Computed values

- Mn$_2$V$_3$WP$_6$O$_{24}$ in No. 1: r2SCAN+U E$_f$ -2.47 eV atom⁻¹
- Au$_2$ScCa in No. 123: r2SCAN meta-GGA visible transmittance T$_{vis}$ at a film thickness of 10 nm 56 %, bandwidth of hyperbolic dispersion 0.00 eV, mean imaginary part of the interband dielectric function from 800 to 2500 nm 14
- V$_3$SeI$_3$Br$_4$ in No. 1: r2SCAN+U+rVV10 volume per atom 28.7 Å^3/atom
- VLi$_2$TeO$_6$ in No. 34: r2SCAN meta-GGA O 2p electron count per atom (filled states) 5.0, occupied O 2p band center relative to the valence band maximum -3.96 eV
- YCuP in P-6m2: r2SCAN meta-GGA visible transmittance T$_{vis}$ at a film thickness of 10 nm 23 %, bandwidth of hyperbolic dispersion 0.00 eV, mean imaginary part of the interband dielectric function from 800 to 2500 nm 0.84
- Ac6CdGe2S14 in P3: r2SCAN+rVV10 convex hull distance ΔE$_{hull}$ 0.0 meV atom⁻¹, crystal binding energy relative to isolated atoms 5.21 eV atom⁻¹, mass density 5.84 g/cm^3, formation energy with SOC -1.920 eV atom⁻¹
- KHSe$_3$ in No. 2: r2SCAN+rVV10 K 3p electron count per atom (filled states) 6.0, occupied K 3p band center relative to the valence band maximum -13.48 eV, H 1s electron count per atom (filled states) 0.7, occupied H 1s band center relative to the valence band maximum -5.64 eV, Se 4p electron count per atom (filled states) 4.4, occupied Se 4p band center relative to the valence band maximum -2.75 eV
- GaPtCe in No. 62: r2SCAN meta-GGA theoretical band gap 0.00 eV